Simulation summary

Compound; Space group; System; Method; Result
(100) orthorhombic InSbP4O14 surface; Pna21; O-terminated, with O, half a plane of O and O beneath; r²SCAN; outer atoms move out from slab middle (O) -0.05 Å
CrIr3; Pm-3m; (110) surface, ending in half a plane of Ir over CrIr; r²SCAN; outer atoms move out from slab middle (Ir) -0.15 Å
Mg3VO4; Cmmm; (201) surface, ending in Mg3VO4 over Mg3VO4; r²SCAN+U; "outer atoms move out from slab middle (O) 0.01 Å; outer atoms move out from slab middle (Mg) -0.04 Å; outer atoms move out from slab middle (V) -0.01 Å"
(103) tetragonal Sc2O2Te surface; I4/mmm; O-terminated, with Sc2Te beneath; r²SCAN; outer atoms move out from slab middle (O) -0.03 Å
Mg5TeSe4; I-4m2; (1110) surface, ending in Mg5TeSe4 over Mg5TeSe4; r²SCAN+rVV10; "outer atoms move out from slab middle (Se) 0.09 Å; outer atoms move out from slab middle (Te) 0.33 Å"
(101) tetragonal Rh2SrB2N surface; I4/mmm; terminated by half a plane of Sr, with Rh beneath; r²SCAN; outer atoms move out from slab middle (Sr) -0.11 Å
La3AlO; Pm-3m; (111) surface, ending in half a plane of O over La3Al; r²SCAN+rVV10; outer atoms move out from slab middle (O) -0.40 Å
(10-1) monoclinic Pt6Si5 surface; P21/m; terminated by Pt (out of PtSi), with PtSi, Si (out of PtSi) and PtSi beneath; r²SCAN; outer atoms move out from slab middle (Pt) -0.20 Å